r2SCAN+rVV10 run on Al(110) + 1.1 I/nm² (adsorbed on the bare surface), 0.90 nm² supercell (remark: from a provisional projection) finished: mean I-Al ICOHP (added I bonded to 2 Al) = -3.08 eV, mean I-Al bond order ICOBI (added I bonded to 2 Al) = 0.53